First-principles data

MACE-MPA-0 (machine-learned potential) predicts that tetragonal Ir₄NiCo in P4/mmm has a Hill shear modulus of 159.0 GPa, a Hill-averaged Young's modulus of 406.3 GPa, a single-crystal elastic constant C11 of 583.0 GPa, a single-crystal elastic constant C12 of 160.9 GPa, a single-crystal elastic constant C13 of 224.5 GPa and a single-crystal elastic constant C33 of 385.4 GPa. MACE-MPA-0 (machine-learned potential) predicts that rhombohedral Hg₃MgS₂Se₂ in R3m has a Hill shear modulus of 13.88 GPa, a Hill-averaged Young's modulus of 37.72 GPa, a single-crystal elastic constant C11 of 69.03 GPa, a single-crystal elastic constant C12 of 35.47 GPa, a single-crystal elastic constant C13 of 29.37 GPa and a single-crystal elastic constant C33 of 73.44 GPa. GGA-PBEsol gives Fr4K2I5Br in C2/m a Hill shear modulus of 4.82 GPa, a Hill-averaged Young's modulus of 12.56 GPa, a maximum zone-centre vibrational frequency of the computational cell of 107.7 cm-1, an enthalpy of mixing ΔH_mix from the P3̄m1 end members Fr₂KI₃ and Fr₂KBr₃ of 1.529 meV atom⁻¹, a Poisson's ratio (Hill) of 0.304 and a longitudinal sound speed in the polycrystalline material of 1.945 km s⁻¹. LDA gives tetragonal Ga₃CuAs₂Se₂ in P4̄m2 a Hill shear modulus of 36.19 GPa, a Hill-averaged Young's modulus of 93.68 GPa, a single-crystal elastic constant C11 of 131.4 GPa, a single-crystal elastic constant C12 of 37.09 GPa, a single-crystal elastic constant C13 of 59.87 GPa and a single-crystal elastic constant C33 of 107.0 GPa. MACE-MPA-0 (machine-learned potential) gives rhombohedral Zn₂CdMgTe₄ in R3m a Hill shear modulus of 15.30 GPa, a Hill-averaged Young's modulus of 40.61 GPa, a single-crystal elastic constant C11 of 63.17 GPa, a single-crystal elastic constant C12 of 28.41 GPa, a single-crystal elastic constant C13 of 23.87 GPa and a single-crystal elastic constant C33 of 73.08 GPa. SevenNet-l3i5 (machine-learned potential) gives monoclinic Sc₂Lu₂N₂O₃ in Cm a Hill shear modulus of 50.33 GPa, a Hill-averaged Young's modulus of 132.8 GPa, a maximum zone-centre vibrational frequency of the computational cell of 712.3 cm-1, an enthalpy of mixing ΔH_mix from the C2/m end members Lu₄N₂O₃ and Sc₄N₂O₃ of 5.511 meV atom⁻¹, a Poisson's ratio (Hill) of 0.319 and a longitudinal sound speed in the polycrystalline material of 5.216 km s⁻¹. MACE-MPA-0 (machine-learned potential) gives Y2PdGe in Amm2 a Hill shear modulus of 33.10 GPa, a Hill-averaged Young's modulus of 86.65 GPa, a Poisson's ratio (Hill) of 0.309, a longitudinal sound speed in the polycrystalline material of 4.326 km s⁻¹, a polycrystalline transverse sound velocity of 2.274 km s⁻¹ and a θD from the mean sound velocity of 265.6 K. PET-OMat-S (machine-learned potential) gives ZrZnIn2 in P4/mmm a Hill shear modulus of 44.62 GPa, a Hill-averaged Young's modulus of 112.9 GPa, a single-crystal elastic constant C11 of 132.7 GPa, a single-crystal elastic constant C12 of 49.17 GPa, a single-crystal elastic constant C13 of 54.95 GPa and a single-crystal elastic constant C33 of 139.4 GPa. SevenNet-0 (machine-learned potential) gives tetragonal MgCaSi₂N₄ in I4̄ a Hill shear modulus of 62.73 GPa, a Hill-averaged Young's modulus of 163.8 GPa, a single-crystal elastic constant C11 of 297.9 GPa, a single-crystal elastic constant C12 of 92.80 GPa, a single-crystal elastic constant C13 of 125.8 GPa and a single-crystal elastic constant C33 of 124.8 GPa. GGA-PBEsol predicts that rhombohedral Ga₂In₃As₂P₃ in R3m has a Hill shear modulus of 33.65 GPa, a Hill-averaged Young's modulus of 86.23 GPa, a single-crystal elastic constant C11 of 113.4 GPa, a single-crystal elastic constant C12 of 42.36 GPa, a single-crystal elastic constant C13 of 36.89 GPa and a single-crystal elastic constant C33 of 132.5 GPa. PET-OMat-S (machine-learned potential) predicts that AgHg2AlTe4 in I-42m has a Hill shear modulus of 14.78 GPa, a Hill-averaged Young's modulus of 39.05 GPa, a single-crystal elastic constant C11 of 49.64 GPa, a single-crystal elastic constant C12 of 30.76 GPa, a single-crystal elastic constant C13 of 30.50 GPa and a single-crystal elastic constant C33 of 45.12 GPa. PET-MAD-S 1.6 (machine-learned potential) gives B6NP5 in P3m1 a Hill shear modulus of 141.1 GPa, a Hill-averaged Young's modulus of 336.9 GPa, a single-crystal elastic constant C11 of 354.5 GPa, a single-crystal elastic constant C12 of 129.0 GPa, a single-crystal elastic constant C13 of 52.95 GPa and a single-crystal elastic constant C33 of 476.3 GPa.